Computed values

Within r2SCAN+rVV10, thallium strontium telluride (Tl₂SrTe₂) (R3̄m) is found to have an occupation n_6s per Tl atom of 1.7, a normalized first moment of the occupied Tl 6s projected density of states about the VBM of -5.49 eV, an occupation n_6p per Tl atom of 1.3, an occupation n_5s per Te atom of 1.8, a normalized first moment of the occupied Te 5s projected density of states about the VBM of -10.77 eV and an occupation n_5p per Te atom of 4.8.

MoPt₆Ag intermetallic (P4/mmm) was studied in DFT (r2SCAN), where its occupation n_4d per Mo atom equals 5.0, its occupied Mo 4d band centre relative to EF equals -3.65 eV, its occupation n_5d per Pt atom equals 8.9, its occupied Pt 5d band centre relative to EF equals -3.56 eV, its occupation n_4d per Ag atom equals 9.8 and its occupied Ag 4d band centre relative to EF equals -4.35 eV.

Within r2SCAN+rVV10, C₁₆H₁₂O₉ (P1̄) is found to have an occupation n_2p per C atom of 2.6, a normalized first moment of the occupied C 2p projected density of states about the VBM of -4.80 eV, an occupation n_1s per H atom of 0.5, a normalized first moment of the occupied H 1s projected density of states about the VBM of -6.32 eV, an occupation n_2p per O atom of 4.7 and a normalized first moment of the occupied O 2p projected density of states about the VBM of -3.95 eV.

ZnFeO(PO₄) (Cc) was studied in r2SCAN+U, where its occupation n_2p per O atom equals 5.2 and its normalized first moment of the occupied O 2p projected density of states about the VBM equals -3.46 eV.

Within r2SCAN+rVV10, CsCaYI6 (P-31c) is found to have an occupation n_5p per Cs atom of 6.0, a normalized first moment of the occupied Cs 5p projected density of states about the VBM of -6.96 eV, an occupation n_4d per Y atom of 1.7, an occupation n_5p per I atom of 5.5 and a normalized first moment of the occupied I 5p projected density of states about the VBM of -0.94 eV.

yttrium indium aluminum carbide (Y₂InAlC) (P4/mmm) was studied in DFT (r2SCAN), where its occupation n_3p per Al atom equals 1.8, its occupation n_2p per C atom equals 3.6 and its occupied C 2p band centre relative to EF equals -3.26 eV.

Within DFT (r2SCAN), cadmium indium chromium sulfide (Cd₃InCr₈S₁₆) (R3m) is found to have an occupation n_4d per Cd atom of 10, an occupied Cd 4d band centre relative to EF of -9.69 eV, an occupation n_5s per In atom of 1.0, an occupied In 5s band centre relative to EF of -7.92 eV, an occupation n_5p per In atom of 1.5 and an occupation n_3d per Cr atom of 4.7.

Within DFT (r2SCAN), Nb₄Mn₃Ru intermetallic (Pmmm) is found to have an occupation n_4d per Nb atom of 4.2, an occupied Nb 4d band centre relative to EF of -3.13 eV, an occupation n_3d per Mn atom of 5.9, an occupied Mn 3d band centre relative to EF of -2.14 eV, an occupation n_4d per Ru atom of 7.2 and an occupied Ru 4d band centre relative to EF of -3.65 eV.

Within r2SCAN+U, barium manganese plutonium oxide (Ba₃MnPu₂O₉) (P321) is found to have an occupation n_5f per Pu atom of 4.7, a normalized first moment of the occupied Pu 5f projected density of states about the VBM of -2.16 eV, an occupation n_2p per O atom of 4.9 and a normalized first moment of the occupied O 2p projected density of states about the VBM of -3.04 eV.

Within r2SCAN+U, FeSeO₄ (Pmn2₁) is found to have an occupation n_3d per Fe atom of 6.1, a normalized first moment of the occupied Fe 3d projected density of states about the VBM of -3.32 eV, an occupation n_4p per Se atom of 1.4, a normalized first moment of the occupied Se 4p projected density of states about the VBM of -7.19 eV, an occupation n_2p per O atom of 4.9 and a normalized first moment of the occupied O 2p projected density of states about the VBM of -4.14 eV.

Ca₂AuSn intermetallic (Amm2) was studied in DFT (r2SCAN), where its occupation n_5d per Au atom equals 9.8, its occupied Au 5d band centre relative to EF equals -4.30 eV, its occupation n_5s per Sn atom equals 1.7, its occupied Sn 5s band centre relative to EF equals -7.04 eV, its occupation n_5p per Sn atom equals 3.9 and its occupied Sn 5p band centre relative to EF equals -1.67 eV.

NaCrAsO (Pmma) was studied in DFT (r2SCAN), where its occupation n_3d per Cr atom equals 4.6, its occupied Cr 3d band centre relative to EF equals -2.45 eV, its occupation n_4s per As atom equals 1.7, its occupied As 4s band centre relative to EF equals -10.46 eV, its occupation n_4p per As atom equals 3.8 and its occupied As 4p band centre relative to EF equals -2.16 eV.

Within r2SCAN+rVV10, C₃₀H₄₀CoN₆ (P1̄) is found to have an occupation n_2p per N atom of 3.9, a normalized first moment of the occupied N 2p projected density of states about the VBM of -5.30 eV, an occupation n_1s per H atom of 0.6, a normalized first moment of the occupied H 1s projected density of states about the VBM of -6.44 eV, an occupation n_3d per Co atom of 7.5 and a normalized first moment of the occupied Co 3d projected density of states about the VBM of -1.35 eV.

Ba4Pd2CuZn (P-6m2) was studied in r2SCAN+rVV10, where its occupation n_5p per Ba atom equals 6.0, its occupied Ba 5p band centre relative to EF equals -14.19 eV, its occupation n_4d per Pd atom equals 9.7, its occupied Pd 4d band centre relative to EF equals -2.91 eV, its occupation n_3d per Cu atom equals 9.8 and its occupied Cu 3d band centre relative to EF equals -2.72 eV.

YZrIn2 (Pmmm) was studied in DFT (r2SCAN), where its occupation n_4d per Y atom equals 2.2, its occupied Y 4d band centre relative to EF equals -1.91 eV, its occupation n_4d per Zr atom equals 3.1, its occupied Zr 4d band centre relative to EF equals -1.52 eV, its occupation n_5s per In atom equals 1.1 and its occupied In 5s band centre relative to EF equals -5.96 eV.

Within DFT (r2SCAN), yttrium nickel germanide (Y₂NiGe₄) (Amm2) is found to have an occupation n_4p per Ge atom of 2.8 and an occupied Ge 4p band centre relative to EF of -3.14 eV.

lanthanum zinc silicide (La₈ZnSi₂) (C2/m) was studied in DFT (r2SCAN), where its occupation n_5d per La atom equals 2.4, its occupied La 5d band centre relative to EF equals -1.32 eV, its occupation n_4f per La atom equals 0.1, its occupied La 4f band centre relative to EF equals -0.96 eV, its occupation n_3d per Zn atom equals 9.9 and its occupied Zn 3d band centre relative to EF equals -7.18 eV.

Mg₂Rh intermetallic (Pnma) was studied in DFT (r2SCAN), where its occupation n_4d per Rh atom equals 9.0 and its occupied Rh 4d band centre relative to EF equals -1.94 eV.

Within DFT (r2SCAN), Ba₂Ru₂As₂N (C2/m) is found to have an occupation n_5p per Ba atom of 6.0, an occupied Ba 5p band centre relative to EF of -13.77 eV, an occupation n_4d per Ru atom of 7.2, an occupied Ru 4d band centre relative to EF of -2.95 eV, an occupation n_4s per As atom of 1.7 and an occupied As 4s band centre relative to EF of -11.44 eV.

NdRhIn intermetallic (P6̄2m) was studied in DFT (r2SCAN), where its occupation n_5d per Nd atom equals 2.1, its occupied Nd 5d band centre relative to EF equals -2.23 eV, its occupation n_4d per Rh atom equals 8.4, its occupied Rh 4d band centre relative to EF equals -2.11 eV, its occupation n_5s per In atom equals 1.1 and its occupied In 5s band centre relative to EF equals -5.81 eV.

indium iridium oxide (In₆IrO₁₂) (R3̄) was studied in DFT (r2SCAN), where its occupation n_2p per O atom equals 4.9 and its normalized first moment of the occupied O 2p projected density of states about the VBM equals -2.68 eV.

C12H14CuN4O4 (P21) was studied in r2SCAN+rVV10, where its occupation n_3d per Cu atom equals 9.3, its normalized first moment of the occupied Cu 3d projected density of states about the VBM equals -2.26 eV, its occupation n_2p per C atom equals 2.6, its normalized first moment of the occupied C 2p projected density of states about the VBM equals -5.48 eV, its occupation n_2p per O atom equals 4.7 and its normalized first moment of the occupied O 2p projected density of states about the VBM equals -3.73 eV.

bismuth scandium chromium oxide (BiScCr₂O₆) (R3) was studied in r2SCAN+U, where its occupation n_3d per Cr atom equals 4.1, its normalized first moment of the occupied Cr 3d projected density of states about the VBM equals -2.53 eV, its occupation n_2p per O atom equals 5.0 and its normalized first moment of the occupied O 2p projected density of states about the VBM equals -3.58 eV.

Within DFT (r2SCAN), V₃Cr₁₃ intermetallic (Amm2) is found to have an occupation n_3d per V atom of 3.9, an occupied V 3d band centre relative to EF of -1.35 eV, an occupation n_3d per Cr atom of 5.1 and an occupied Cr 3d band centre relative to EF of -1.91 eV.